1. ordered K0.5Rb0.5CdF3 [Fm-3m]: PBEsol K_0 63 GPa
2. Ni2CoCu5Al8 [Amm2]: MACE-MPA-0 (machine-learned potential) K_0 142 GPa
3. In4SiCS2 [I-42m]: PET-OMAD-S+D3(BJ) (machine-learned potential) K_0 68 GPa
4. Pt7Zn2 [P-31m]: r2SCAN K_0 240 GPa
5. ordered Y2CoIn1.5Ga0.5 [Cm]: PET-OMat-S (machine-learned potential) K_0 62 GPa
6. SrCa3Zn [Cm]: PBEsol K_0 20 GPa
7. Ta5W4Cu [P4/mmm]: PET-OMAD-S (machine-learned potential) K_0 218 GPa
8. BaSrZrMnO6 [F-43m]: r2SCAN (remark: not the ground state) K_0 177 GPa
9. ordered K2AgAuSe1.5S0.5 [Imm2]: MACE-MPA-0 (machine-learned potential) K_0 32 GPa
10. CoPd2Ni4 [R3m]: EAM (force field) K_0 154 GPa
11. Mg2GaSbN4 [Pmc2_1]: PET-OMAD-S+D3(BJ) (machine-learned potential) K_0 136 GPa
12. CsKLi2TiSe4 [P2]: MACE-MPA-0 (machine-learned potential) K_0 16 GPa